{"compound": "copper(II) niobate", "space_group": "P-1", "method": "DFT-HSE06", "calculated smallest valence-to-conduction band separation at the same k-point [eV]": 3.97}
{"compound": "Ti2Pt2SnSi", "space_group": "Pm", "method": "DFT-HSE06", "calculated smallest valence-to-conduction band separation at the same k-point [eV]": 1.46, "calculated band gap including spin-orbit coupling [eV]": 1.36, "calculated lowest direct bandgap including spin-orbit interaction [eV]": 1.38}
{"compound": "C20H18O8", "space_group": "P-1", "method": "DFT-HSE06", "calculated smallest valence-to-conduction band separation at the same k-point [eV]": 1.36, "calculated band gap including spin-orbit coupling [eV]": 1.30}
{"compound": "Ho₂ZrS₅", "space_group": "Pnma", "method": "DFT-r2SCAN", "remark": "4f levels left out", "calculated smallest valence-to-conduction band separation at the same k-point [eV]": 1.56}